First-principles data

Compound	Space group	Functional	Result
tetragonal Ag3MnSe4	No. 121	r²SCAN+rVV10	first-neighbor distance r(Mn–Se) 2.34 Å; first-neighbor distance r(Ag–Se) 2.59 Å
monoclinic CoK2Pt2S4	No. 12	r2SCAN	first-neighbor distance r(Co–S) 2.23 Å; first-neighbor distance r(Pt–S) 2.35 Å; first-neighbor distance r(K–S) 3.31 Å
rhombohedral CsI6In2Np	No. 146	r²SCAN+U	first-neighbor distance r(Np–I) 3.12 Å; first-neighbor distance r(In–I) 3.39 Å; first-neighbor distance r(Cs–I) 3.81 Å
orthorhombic Ba4In2O7	No. 63	r²SCAN+rVV10	first-neighbor distance r(In–O) 2.06 Å; first-neighbor distance r(Ba–O) 2.49 Å
hexagonal Fe3GaGe2Zr3	No. 189	r2SCAN	first-neighbor distance r(Fe–Ga) 2.50 Å; first-neighbor distance r(Fe–Ge) 2.60 Å; first-neighbor distance r(Zr–Ge) 2.76 Å
trigonal K3Np2O9Zn	No. 164	r2SCAN	first-neighbor distance r(Np–O) 1.97 Å; first-neighbor distance r(Zn–O) 2.13 Å; first-neighbor distance r(K–O) 2.88 Å
rhombohedral Al3GeSr2	No. 166	r2SCAN	first-neighbor distance r(Al–Al) 2.84 Å; first-neighbor distance r(Al–Ge) 2.96 Å; first-neighbor distance r(Sr–Ge) 3.33 Å
Be2PtBr8	C2/m	r²SCAN+rVV10	first-neighbor distance r(Be–Br) 2.09 Å; first-neighbor distance r(Pt–Br) 2.49 Å
tetragonal AlGa2Zn	No. 123	r2SCAN	first-neighbor distance r(Zn–Ga) 2.81 Å; first-neighbor distance r(Ga–Al) 2.84 Å
C21H14N2OS	P-1	r²SCAN+rVV10	first-neighbor distance r(C–H) 1.08 Å; first-neighbor distance r(C–O) 1.22 Å; first-neighbor distance r(C–N) 1.32 Å; first-neighbor distance r(C–C) 1.37 Å; first-neighbor distance r(C–S) 1.70 Å
tetragonal Pt2Th	No. 139	r2SCAN	first-neighbor distance r(Pt–Pt) 2.87 Å; first-neighbor distance r(Th–Pt) 2.97 Å
cubic AlTa6V	No. 200	r2SCAN	first-neighbor distance r(Ta–Ta) 2.55 Å; first-neighbor distance r(Ta–V) 2.88 Å; first-neighbor distance r(Ta–Al) 2.90 Å